Q: What does r²SCAN ΔSCF on r²SCAN+rVV10 geometries give for a Ga atom (bonded to 3 Cl, and to O of the surface) of intact adsorbed GaCl3 on α-cristobalite SiO2(101) slab with single (Q3) silanols at a coverage of 4.9 nm⁻² (surface coverage 0.61 nm⁻²) (remark: its lab check passed, but had no case like this; its calibration, in a metal, may not carry over)?
A: The Ga 2p3/2 binding energy (referenced to the vacuum level of the adsorbate-free surface, calibrated to one measured line) is 1124.60 eV.

Q: What does RPBE at r²SCAN's lattice give for interstitial H next to interstitial N in monoclinic HfO2 [P21/c] (charge 0, C1 symmetry)?
A: The d(H···O) from the defect H to the closest acceptor it faces is 1.837 Å and the bond length r(N–H) in the defect centre is 1.022 Å.

Q: What does harmonic transition-state theory on optB88-vdW//rev-vdW-DF2 give for the reaction MoCp(CO)2(NO)* → MoCp(CO)2* + NO* on Mo(321) (remark: the same calculation in rev-vdW-DF2 missed its lab check on barriers; it probably has a faster way to split; only an estimate, as no saddle converged)?
A: The log10 of the rate constant of the forward reaction in s⁻¹ at 200 °C is 7.9, the log10 of the rate constant of the forward reaction in s⁻¹ at 300 °C is 9.0, the log10 of the rate constant of the forward reaction in s⁻¹ at 400 °C is 9.8, the log10 of the reverse rate coefficient in s⁻¹ per surface site at 300 °C, for unit coverages of the reacting species is 7.2 and the log10 of the probability of reaction per surface impingement from the gas at 300 °C is 0.0.

Q: What does transition-state theory on r²SCAN+rVV10 give for the reaction RuCp2 → C10H9Ru* + H* (by C-H scission, on the surface's metal atoms; RuCp2 = bis(cyclopentadienyl)ruthenium) at a full inhibitor layer of trimethoxy(propyl)silane (bound by Si(nPr)(OMe)3 → SiC5H13O2* + CH3O*; 1.7 per nm²), less one molecule per cell, on bare TiN(100) (1.78 nm² cell, gas at 10 Pa) (remark: not checked against measurements; assumes that the H is carried off; from a constrained structure, not a true saddle; other bonds change too; with estimated vibrations)?
A: The log10 of the site-normalised net rate (s⁻¹) at 150 °C, parallel reactions not considered is 3.5, the log10 of the site-normalised net rate (s⁻¹) at 250 °C, parallel reactions not considered is 3.0 and the log10 of the site-normalised net rate (s⁻¹) at 350 °C, parallel reactions not considered is 2.6.

Task: estimate the r²SCAN+rVV10 result for the etch step (*Si)2(*SiH)SiH + HCl(g) → (*Si)(*SiH)SiHCl + *SiH (HCl breaking the Si-Si back bond; doped with As; As in place of a subsurface Si, two bonds from the site) on silicon (100) surface in the 2×1 reconstruction with one hydrogen atom at each end of every dimer (in-plane cell area of 1.18 nm²) (remark: a state is metallic, and so sensitive to the k-mesh).
Answer: ΔE_ZPE of adsorption into the pre-reaction state 0.03 eV

Q: What does HSE06 on r²SCAN geometries give for an In atom (bonded to 6 O; 3.86 Å from the defect) at interstitial H (charge -1; as H on metal; nearest metals In at 1.8 Å, In at 2.1 Å, In at 2.8 Å, In at 2.8 Å and In at 2.8 Å) in amorphous InGaZnO_x (In/Ga/Zn molar ratio 10/1/1) (remark: such values missed their lab check, which had only other elements; a learned potential made the glass; usually not the lowest form at this charge)?
A: The quadrupole coupling constant C_Q of ¹¹⁵In is 126 MHz.

Q: What does r²SCAN+rVV10 give for the ligand transfer F* + Hacac → acac* + HF, which hands acac to a top Al atom (originally bonded to 6 F) on sixfold-coordinated site on the α-AlF3 (01-12) surface (cell area 1.92 nm²)?
A: The interatomic O-Al distance in the activated complex (bond made by the reaction) is 1.97 Å, the interatomic H-F distance in the activated complex (bond made by the reaction) is 1.00 Å, the hydrogen-oxygen distance in the transition-state geometry, for the bond that breaks is 1.44 Å, the fluorine-aluminum distance in the transition-state geometry, for the bond that breaks is 2.16 Å and the lower bound on the imaginary frequency of the transition state is 116 cm-1.

Q: What does transition-state theory on optB88-vdW//r²SCAN+rVV10 give for aniline adsorbed on clean (110) surface of RuO2 (cell footprint 1.18 nm², gas pressure set to 10 Pa) (remark: not checked against measurements; its electronic state is in doubt; r2SCAN+rVV10's magnetism here may be an artefact)?
A: The log₁₀ of the equilibrium fractional surface coverage of the undissociated molecule at 250 °C, reactions excluded is 0.0.

Q: What does r²SCAN+rVV10 on rescaled rev-vdW-DF2 geometries give for a single Mg-for-Al substitution in the terminating Al plane of Al3Ti(110) (remark: the same calculation in rev-vdW-DF2 missed its lab check on pure metals)?
A: The E_sub (Mg replacing Al, solid Mg and Al as references) is 0.40 eV and the solute segregation energy (zero at the corresponding site 5.4 Å deep, negative where this site is more stable) is -0.80 eV.

Q: What does PBE0-D3(BJ)//ωB97X-D3(BJ) give for the gas-phase dissociative ionization e⁻ + PhCOOH → C7H5O2⁺ (SMILES [O]C(=O)c1ccccc1) (rearranged) + H + 2 e⁻ (parent molecule: benzoic acid)?
A: The thermochemical threshold at 0 K is 12.01 eV.

Task: estimate the rev-vdW-DF2 result for Ru(EtCp)(dmpd) adsorbed on Ru(0001) precovered with 7.5 O per nm² (1.59 nm² cell, dmpd: 2,4-dimethylpentadienyl) (remark: this method missed its lab check on clean surfaces).
Answer: adsorption energy (negative values indicate binding) -1.47 eV and E_ads − E_ads(clean surface), positive if weaker 0.02 eV

Q: What does optB88-vdW//rev-vdW-DF2 give for AlH2(CH3) on the Al/Co-terminated (110) surface of CoAl (remark: the same calculation in rev-vdW-DF2 missed its lab check)?
A: The adsorption energy (negative values indicate binding) is -3.50 eV and the energy of formation from Al(s), CH4(g) and H2(g) is -2.10 eV.

Task: estimate the rev-vdW-DF2 result for the band of the Ga-N stretch of NH3 bonded to Ga (3 modes per cell) on (3 NH2 + NH3)/GaN(0001) with one adsorbate atop every surface Ga (simulation cell of 1.0 nm²) (remark: the slab has an unscreened polarization field).
Answer: d_avg of the bonds involved in the stretching mode 2.009 Å

Task: estimate the PBE0-D3(BJ) result for the gas-phase reaction Sn(NEt2)4 → Sn(NHEt)(NEt2)3 + C2H4 (remark: not checked against measurements).
Answer: reaction enthalpy ΔHr at T = 298 K 84.9 kJ mol⁻¹ and entropy change of the reaction at 298 K and 1 bar 188 J/(mol K)

Q: What does harmonic transition-state theory on optB88-vdW//rev-vdW-DF2 give for the reaction H2* → 2 H* on Ir(111) precovered with 9.7 O per nm² (1.03 nm² cell) (remark: the same calculation in rev-vdW-DF2 missed its lab check on clean surfaces' barriers; the barrier may be too high, as the path starts above the reactants' lowest state; a stray imaginary mode, so a lower structure may lie near; the layer rearranges into a higher form than its reference, and a lower one may exist; the search may have missed a lower arrangement of the layer; DFT didn't follow the whole path)?
A: The log10 of the rate constant of the forward reaction in s⁻¹ at 200 °C is 7.2, the log10 of the rate constant of the forward reaction in s⁻¹ at 300 °C is 8.0, the log10 of the rate constant of the forward reaction in s⁻¹ at 400 °C is 8.6 and the log10 of the reactive uptake coefficient at 300 °C, excluding site blocking by the layer is -3.5.

Task: estimate the hybrid DFT (HSE06) result for an unsaturated bond on a Si atom bonded to three other Si atoms, close to the interface of Al2O3 on Si(001) (0.9 Å into the Si from interface 1, the upper (001) face of Si against Al2O3, total charge +1, reaction: Si-H + H in a bond of the channel → bare Si + H2) (remark: one path at one site in one model; an end point may not be fully relaxed; more than one step, with one saddle converged; the path dips below its end; this method missed its lab check).
Answer: backward barrier 0.05 eV

Q: What does RPBE//rev-vdW-DF2 give for Rh(acac) adsorbed on Rh(111) (acac: acetylacetonate) (remark: the same calculation in rev-vdW-DF2 missed its lab check)?
A: The formation energy ΔEf with respect to solid rhodium and gaseous CH4, H2O and H2 is 7.61 eV.

Q: What does PBE0-D3(BJ) give for the gas-phase reaction ZnMe(NEt2) → ZnMe + NEt2 (remark: not checked against measurements)?
A: The bond strength as the dissociation enthalpy at T = 298 K is 282.1 kJ mol⁻¹ and the entropy change of the reaction at 298 K and 1 bar is 166 J/(mol K).

Task: estimate the DD-PBE0 on r²SCAN+rVV10 geometries result for rutile-phase TiO2 containing 1 Sr and 2 Ta in place of Ti atoms per 8 formula units (lowest-energy config. found, stress = 0, SG Cm) (remark: not checked against measurements).
Answer: computed VBM–CBM gap 3.99 eV

Task: estimate the ωB97X-D3(BJ) result for the transition state of the gas-phase reaction Hf(MeCp)2(CH3)2 + HOSiH2OSiH2OH → Hf(OSiH2OSiH2OH)(MeCp)2(CH3) + CH4 (singlet path; second reactant: a molecular model of a pair of neighbouring silanols; surface modeled: silica).
Answer: imaginary frequency magnitude 398 cm-1, Hf–H distance for the extra bond between the two reactants 2.24 Å, Mayer bond order (MBO) of the additional Hf–H bond linking the reactants 0.16 and net Hirshfeld charge on the first reactant moiety 0.07 e

Task: estimate the PBE0-D3(BJ)/SMD//B3LYP-D4 result for the aqueous SiF3-OSiH3 + HCl reaction (Si–O cleavage, SiO2 cluster model) (microsolvated by 3 additional H2O, c(preassociated etchant) = 1 mol/L, associative path) (remark: this method missed its lab check; the change with temperature is unreliable).
Answer: log10 of the Eyring rate constant per bond (s⁻¹) at 80 °C and 1 M preassociated etchant -1.0

Q: What does r²SCAN+rVV10 give for a Cl atom (in ClH2Si; bonded to Si) of reacted SiH3Cl (split into ClH2Si (on Cu) and H (on Cu)) on bare Cu(111) (coverage 1.14 per nm²) (remark: other products may be lower)?
A: The Cl–Si bond length is 2.12 Å and the z coordinate relative to the highest non-hydrogen atom of the slab without adsorbate is 2.8 Å.

Q: What does LC-ωPBE-D3(BJ)/SMD//B3LYP-D4 give for the aqueous cleavage of the Si-O bond of Si(OSi(OH)3)F2-OSi(OH)3 (a cluster model of SiO2) by H3PO4 (3 additional explicit water molecules, 1 M etchant, associative mechanism) (remark: this method missed its lab check)?
A: The Gibbs free energy of association of the separated reactants into the reactant complex at 25 °C is 16.5 kJ mol⁻¹, the ΔG of the adduct intermediate with respect to the separate reactants at 25 °C is 15.5 kJ mol⁻¹, the Gibbs free energy ΔG at 25 °C of the second transition state, involving cleavage of the Si–O bond and 2 hydrogen transfers, referenced to infinitely separated reactants is 43.4 kJ mol⁻¹ and the relative Gibbs energy of the post-reaction complex (25 °C, separated reactants as zero) is 29.2 kJ mol⁻¹.

Task: estimate the HSE06 + Boltzmann transport with a constant mean free path result for hexagonal SnNb3S6 [P6322] (r2SCAN-optimized geometry) (remark: not checked against measurements).
Answer: transverse ordinary magnetoresistance Δρ/ρ0 (three-axis mean, B × mean free path = 100 T·nm) 0.76 %, transverse ordinary magnetoresistance Δρ/ρ0 (three-axis mean, B × mean free path = 1000 T·nm) 38 %, three-axis-averaged longitudinal orbital magnetoresistance at Bλ = 100 T·nm 0.022 % and three-axis-averaged longitudinal orbital magnetoresistance at Bλ = 1000 T·nm 0.23 %